Calculated properties

La3Ni2O6 in I4/mmm; HSE; density of states within about 0.4 eV of the Fermi level: 0.161 states/eV per atom
La6Bi3PS2 in C2/m; r²SCAN; density of states within about 0.4 eV of the Fermi level: 0.386 states/eV per atom
Y4SiPTeSe in Imma, C2/m order with 100% unlike pairs; r²SCAN; density of states within about 0.4 eV of the Fermi level: 0.241 states/eV per atom; energy relative to the P2/m order: 74.67 meV/atom
Re3Pt12Cu in P4/mmm, No. 123; HSE; density of states within about 0.4 eV of the Fermi level: 0.843 states/eV per atom